crystal	space group	method	remark	result
MoO2	Pa-3	LAK	-	density of states within about 0.4 eV of the Fermi level 0.223 states/eV per atom; spin polarisation near the Fermi level 99.93 %; largest spin moment on one atom 1.953 μB
PuRh3	Pm-3m	DFT-PBEsol	doubtful	density of states within about 0.2 eV of the Fermi level 4.199 states/eV per atom